{"compound": "the reaction Ir(acac)2* + O* → Ir(acac)* + CH3C(O)2CHC(CH3)O* on Ir(100)", "system": "acac: acetylacetonate", "method": "harmonic transition-state theory on optB88-vdW//rev-vdW-DF2", "remark": "the same calculation in rev-vdW-DF2 missed its lab check on barriers; the saddle is only one stage's, and another may be higher; the barrier may be too low, as DFT didn't follow the whole path; the barrier may be far too high, as the path may not begin at the reactant's lowest pose; DFT didn't follow the whole path; the saddle is mainly another motion than the bond's breaking", "log10 of the forward rate constant in s⁻¹ (200 °C, per site at unit coverages)": -1.0, "log10 of the forward rate constant in s⁻¹ (300 °C, per site at unit coverages)": 1.4, "log10 of the forward rate constant in s⁻¹ (400 °C, per site at unit coverages)": 3.0, "log10 of the backward rate constant in s⁻¹ (300 °C, per site at unit coverages)": 4.1}
{"compound": "the reaction Ru(CO)4* → Ru(CO)3* + CO* on Ru(0001) precovered with 5.9 O per nm²", "system": "1.02 nm² cell", "method": "harmonic transition-state theory on optB88-vdW//rev-vdW-DF2", "remark": "the same calculation in rev-vdW-DF2 missed its lab check on clean surfaces' barriers; the layer rearranges into a higher form than its reference, and a lower one may exist; may be too fast, as any rise to the separated fragments isn't counted", "log10 of the forward rate constant in s⁻¹ (200 °C)": 10.5, "log10 of the forward rate constant in s⁻¹ (300 °C)": 10.9, "log10 of the forward rate constant in s⁻¹ (400 °C)": 11.1, "log10 of the reaction probability per collision from the gas (300 °C, if the layer doesn't block it)": 0.0}
{"compound": "the reaction Rh(acac)(CO)* → Rh(acac)* + CO* on Rh(100)", "system": "acac: acetylacetonate", "method": "harmonic transition-state theory on optB88-vdW//rev-vdW-DF2", "remark": "the same calculation in rev-vdW-DF2 missed its lab check on barriers", "log10 of the forward rate constant in s⁻¹ (200 °C)": 8.0, "log10 of the forward rate constant in s⁻¹ (300 °C)": 8.8, "log10 of the forward rate constant in s⁻¹ (400 °C)": 9.5, "log10 of the backward rate constant in s⁻¹ (300 °C, per site at unit coverages)": 9.9}
{"compound": "reaction MoCp(CO)2(NO)* → Mo(CO)2(NO)* + (Cp)* on Mo(110) precovered with 11.4 O per nm²", "system": "supercell area of 1.75 nm²", "method": "harmonic transition-state theory on rev-vdW-DF2", "remark": "this method missed its lab check on clean surfaces' barriers; the layer rearranges into a higher form than its reference, and a lower one may exist; the layer has a lower arrangement that the search missed; may be too fast, as any rise to the separated fragments isn't counted", "log10 of the forward rate constant in s⁻¹ (200 °C)": -22.5, "log10 of the forward rate constant in s⁻¹ (300 °C)": -16.3, "log10 of the forward rate constant in s⁻¹ (400 °C)": -11.9}